DFT results

Crystal  Space group  System  Functional  Remark  Result
MoWN2  P-3m1  uniaxially strained by +1.5% along [0001]  GGA-PBE  -  volume 10 Å³ per atom
NbMoGe2Si2  F222  -2.25% uniaxial strain along [100]  r²SCAN  -  density of states within about 0.2 eV of the Fermi level 0.404 states/eV per atom; energy relative to the unstrained cell 8.042 meV/atom; uniaxial stress, positive in tension -7.776 GPa
CdHgS2  P-4m2  -  r²SCAN  -  volume 26 Å³ per atom
PtCs2C2  P-3m1  -  TPSS  -  electron effective mass 0.34 electron masses
CoNi2Cu3  Pmmm  -3% uniaxial strain along [010]  MACE-MPA-0 (machine-learned potential)  -  volume 11 Å³ per atom
Ge3Si3N8  Imm2  -2.25% (001) biaxial strain  GGA-PBEsol  -  lattice constant a 5.524 Å; lattice constant b 5.547 Å; lattice constant c 8.158 Å; density 5.503 g/cm³; mean distance to the nearest neighbour 1.844 Å; shortest distance from Ge to its first shell of neighbours 1.846 Å
Ba2CuSe3  P-6  at 1.5 GPa  PET-MAD-S 1.6 (machine-learned potential)  -  volume 37 Å³ per atom
hexagonal Laves phase Fe2Ti  -  -  GGA-PBE  doubtful  magnetic moment 0.9 μB per atom
RbAlO2 (rubidium aluminate)  Fd-3m  +2.4% (001) biaxial strain  PET-OMAD-S (machine-learned potential)  -  energy relative to the unstrained cell 4.467 meV/atom; mean in-plane stress, positive in tension 1.772 GPa
RhPtCo2  Cmmm  -  GGA-PBEsol  -  magnetic moment 1.2 μB per atom
CrB  Cmcm  -2% uniaxial strain along [010]  PET-OMat-S (machine-learned potential)  -  lowest optical phonon at the zone centre (negative if imaginary) 280.5 cm⁻¹
MoNbN2  Pmm2  -  LDA  -  volume 10 Å³ per atom